Calculations on neutral v(Mo) (next to 3 S and 3 Se) in MoS3SeV (No. 156) (36-site supercell, all Δμ = 0 relative to the elemental phases) with MACE-MPA-0 (machine-learned potential) (remark: doubtful: it includes the strain energy of another functional's geometry) yield an E_f of 4.3 eV. With DFT-PBEsol, we obtain for a neutral Ga-on-Ti antisite in TiPt2Ga (Pmmn) (32-atom cell, from the pure elements) an E_f of 1.6 eV. Calculations on a neutral Se vacancy in Zn3SSeTe (Imm2) (30-atom cell, from the pure elements) with SevenNet-l3i5 (machine-learned potential) yield an E_f of 3.5 eV. With DFT (r2SCAN), we obtain for neutral V(Rh) in CaRh2 (No. 227) (24-atom host supercell, Ca-rich regime) an E_f of 0.8 eV. Calculations on a neutral Nb-on-Pt antisite in Nb6WPt (I4/mmm) (32-atom cell, from the pure elements) with DFT (r2SCAN) yield an E_f of 0.8 eV. With SCAN, we obtain for a neutral F interstitial in MoWO6 (P4mm) (32-atom cell, from the pure elements) (remark: doubtful: it includes the strain energy of another functional's geometry) an E_f of 0.2 eV. Calculations on neutral Bi(Se) (6-fold site) in Bi2Sb2Se3Te3 (No. 12) (30-site supercell, all Δμ = 0 relative to the elemental phases) with PBEsol+D3(BJ) (remark: doubtful: it includes the strain energy of another functional's geometry) yield an E_f of 1.4 eV. Calculations on neutral V(Sb) in N2SSbTi4 (No. 187) (32-site supercell, all Δμ = 0 relative to the elemental phases) with DFT-PBEsol yield an E_f of 1.4 eV. Calculations on neutral V(Pt) in Hf2Pt2Sc (No. 127) (30-site supercell, all Δμ = 0 relative to the elemental phases) with PET-MAD-S 1.6 (machine-learned potential) yield an E_f of 2.7 eV. Calculations on neutral V(La) (14-fold site) in La3Pd (No. 63) (24-atom host supercell, Pd-rich regime) with optB88-vdW (remark: doubtful: it includes the strain energy of another functional's geometry) yield an E_f of 1.2 eV. With DFT-PBEsol, we obtain for a neutral Ti-on-Mo antisite in Ti3MoSi4 (Cmc21) (32-atom cell, from the pure elements) an E_f of -1.1 eV. Calculations on neutral V(La) (next to 3 Bi and 3 Te) in Bi3La8SnTe4 (No. 166) (32-site supercell, all Δμ = 0 relative to the elemental phases) with hybrid DFT (HSE06) (remark: doubtful: it includes the strain energy of another functional's geometry) yield an E_f of 2.8 eV. Calculations on neutral V(O) (next to 1 Te) in O4Rb2Te (No. 139) (35-site supercell, all Δμ = 0 relative to the elemental phases) with SevenNet-l3i5 (machine-learned potential) yield an E_f of 0.7 eV. With hybrid DFT (HSE06), we obtain for neutral N(i) in LaPdTl (No. 157) (27-site supercell, all Δμ = 0 relative to the elemental phases) (remark: doubtful: it includes the strain energy of another functional's geometry) an E_f of -0.2 eV. With DFT (r2SCAN), we obtain for neutral V(Mg) (site 2 of 3) in CdMg3S6Zn2 (No. 8) (36-site supercell, all Δμ = 0 relative to the elemental phases) an E_f of 6.5 eV. Calculations on neutral V(Yb) in AuNi4Yb (No. 216) (24-site supercell, all Δμ = 0 relative to the elemental phases) with DFT-PBEsol (remark: doubtful) yield an E_f of 4.5 eV. With DFT (r2SCAN), we obtain for neutral Ni(i) in Br4Cl2NiRb2 (No. 139) (36-site supercell, all Δμ = 0 relative to the elemental phases) an E_f of -1.4 eV. With hybrid DFT (HSE06), we obtain for neutral Bi(i) in Bi2Rh2Y (No. 59) (30-site supercell, all Δμ = 0 relative to the elemental phases) (remark: doubtful: it includes the strain energy of another functional's geometry) an E_f of 1.9 eV. With DFT (r2SCAN), we obtain for a neutral Fe-on-Sb antisite in Hf2FePtSb2 (I-42d) (24-atom cell, from the pure elements) (remark: doubtful) an E_f of 2.8 eV. Calculations on neutral V(N) (next to 2 Mo and 4 W) in Mo3N2W (No. 115) (24-site supercell, all Δμ = 0 relative to the elemental phases) with r2SCAN+SOC (remark: doubtful: it includes the strain energy of another functional's geometry) yield an E_f of 0.5 eV. Calculations on neutral Ca(Sr) in CaPtSr (No. 216) (48-site supercell, all Δμ = 0 relative to the elemental phases) with SCAN+rVV10 (remark: doubtful: it includes the strain energy of another functional's geometry) yield an E_f of -0.2 eV. With PET-OMat-S (machine-learned potential), we obtain for a neutral Te vacancy (site 2 of 2) in ScAgTe2 (P2/m) (32-atom cell, from the pure elements) an E_f of 1.8 eV. Calculations on neutral V(Zr) (site 2 of 2) in C4MoTiZr2 (No. 160) (32-site supercell, all Δμ = 0 relative to the elemental phases) with DFT-PBEsol yield an E_f of 7.7 eV. With DFT-PBEsol, we obtain for a neutral Ni-on-Co antisite (next to 4 B, 3 Co, 5 Fe and 3 Ni) in Fe3Co4NiB4 (Cmm2) (36-atom cell, from the pure elements) an E_f of 0.1 eV.